formula; case; theory; energy of mixing from Hf2Zr2S5Se3 and Hf2Zr2Te5Se3 as such sheets [meV/atom]
Hf2Zr2TeS4Se3; two-dimensional structure; PET-OMAD-S (machine-learned potential); -1.848